First-principles data

With GFN1-xTB (tight binding), we obtain for Ga$_3$Al$_3$As$_5$Sb (P3m1) ((0001)-plane biaxial strain: -2%) a strain energy per atom of 7.504 meV atom⁻¹ and an average in-plane stress (σ$_{xx}$ + σ$_{yy}$)/2 (tensile > 0) of -2.605 GPa.